Relaxed structures from a DFT study of Tc on Ti's site in SrTiO3 (I4/mcm)

They can include metastable forms, forms that only their symmetry keeps from distorting, and reference structures, such as a clean host or a free molecule. Many lattices were held, and may come from another functional. Learned potentials proposed many of the starting structures, and made any amorphous part.

A supercell with the defect (78 O, 26 Sr, 1 Tc and 25 Ti atoms, charge +3), relaxed in r2SCAN:
130
Lattice="11.0356 -5.5178 0 8.2767 8.2767 3.913 -2.7588 2.759 11.7386" pbc="T T T"
O 8.334 -2.835 1.937
O 5.522 0.049 1.941
O 2.757 2.676 1.933
Sr 11.048 -2.696 1.995
Sr 2.823 -0.005 2.006
Sr 8.282 0.024 1.969
O 11.045 0.038 1.951
Sr 5.541 2.747 1.97
O 6.906 -1.403 3.84
O 4.131 4.17 3.845
O 9.712 -4.113 3.92
Ti 8.288 -2.758 3.865
O 4.139 -1.354 3.885
O 12.414 -1.404 3.869
O 9.652 -1.348 3.88
Ti 5.532 -0.002 3.926
Ti 11.046 0.002 3.929
O 1.415 1.347 3.904
O 12.483 1.348 3.935
O 4.189 1.407 3.944
O 6.946 1.369 3.924
O 9.72 1.432 3.941
O 15.259 1.43 3.936
Ti 2.735 2.723 3.926
Ti 13.837 2.726 3.929
Ti 8.291 2.758 3.927
O 6.903 4.148 3.861
O 12.41 4.122 3.862
O 9.637 4.209 3.87
O 15.192 4.157 3.882
Ti 5.473 5.442 3.917
Ti 11.109 5.45 3.939
O 7.016 6.925 3.944
O 9.651 6.998 3.956
O 2.77 2.794 5.848
O 5.554 5.494 5.835
O 11.05 5.498 5.844
O 8.287 8.351 5.766
O 8.296 -2.705 5.868
Sr 11.056 -2.745 5.877
O 5.574 -0.058 5.865
Sr 2.777 -0.005 5.896
Sr 8.291 0.024 5.861
O 11.053 -0.05 5.872
Sr 13.788 -0.011 5.895
Sr 5.527 2.741 5.888
Sr 11.047 2.744 5.897
O 8.289 2.803 5.856
O 13.805 2.809 5.863
Sr 16.506 2.752 5.915
Sr 8.285 5.456 5.916
Sr 13.796 5.518 5.894
Ti 8.299 -2.742 7.729
O 6.903 6.935 7.736
O 9.644 6.895 7.732
Ti 5.53 -0.002 7.827
Ti 11.049 0.008 7.841
O 1.372 1.399 7.779
O 4.144 1.35 7.783
O 6.898 1.396 7.797
O 9.653 1.356 7.788
O 12.409 1.399 7.81
O 15.169 1.365 7.781
Ti 2.768 2.754 7.835
Ti 8.283 2.76 7.838
Ti 13.797 2.763 7.843
O 4.181 4.121 7.817
O 9.692 4.124 7.832
O 6.937 4.164 7.843
O 12.447 4.169 7.846
Ti 5.519 5.513 7.831
Ti 11.034 5.522 7.846
O 6.951 -1.372 7.902
O 9.69 -1.416 7.889
O 15.219 4.122 7.854
O 1.421 4.156 7.855
Ti 8.271 8.262 7.92
Sr 8.288 0.063 9.741
Sr 0.065 2.767 9.743
Sr 2.77 -0.001 9.774
O 5.537 0.026 9.788
O 11.038 0.03 9.792
O 2.792 2.709 9.767
O 8.302 2.72 9.774
O 13.816 2.725 9.785
Sr 5.519 2.776 9.771
Sr 11.038 2.78 9.781
Sr 2.78 5.529 9.775
Sr 8.275 5.496 9.805
Sr 13.784 5.523 9.77
O 5.542 5.572 9.758
O 11.017 5.575 9.768
O 8.293 8.227 9.767
Sr 5.513 8.263 9.784
O 8.307 -2.829 9.862
O 6.94 -1.478 11.671
O 9.578 -1.406 11.683
Ti 5.463 0.065 11.726
O 1.401 1.364 11.745
Tc -2.744 2.76 11.732
Ti 2.731 2.791 11.748
Ti 8.273 2.762 11.749
Ti 13.833 2.798 11.75
O 1.334 4.093 11.686
O 6.871 4.088 11.693
O 9.646 4.149 11.709
O 12.404 4.114 11.692
O 4.111 4.169 11.69
O 15.177 4.17 11.722
Ti 5.519 5.516 11.747
O 12.454 6.871 11.745
O 6.881 9.636 11.71
Ti 11.099 0.08 11.751
O 6.956 1.308 11.755
O 12.457 1.35 11.788
O 4.181 1.399 11.777
O 9.688 1.373 11.767
Ti 11.032 5.519 11.753
O 4.175 6.923 11.761
O 6.939 6.868 11.755
O 9.685 6.924 11.787
Ti 8.28 8.275 11.793
Sr 11.026 2.772 13.699
O 13.839 2.842 13.696
O 5.543 5.478 13.679
Sr 8.283 5.495 13.7
O 11.063 5.478 13.689
Sr 13.749 5.526 13.651
Sr 5.529 8.217 13.662
O 8.26 8.356 13.697
